With DFT-r2SCAN, we obtain for TiNbPd<sub>14</sub> (Cmmm, orthorhombic) an energy of mixing from TiPd7 and NbPd7 in the I4/mmm structure of -3.776 meV/atom.